DFT results

interstitial H near the Al2O3/In-terminated InP(001) interface, 6.1 Å into the InP from interface 2, the lower cation-terminated (001) face of InP against Al2O3, bonded to 1 P at charge +1, bonded to 1 In at charge -1; HISS (remark: one site in one model; shallow levels aren't counted; its depth differs with its charge); q(E_F = E_VBM), InP: 1 e; charge state with the lowest formation energy for E_F at the CBM of InP: -1 e